First-principles data

According to r2SCAN+rVV10, Ca₆GaSb₂ in P-62m has a magnetic moment at the Ga site of -0.06 μB.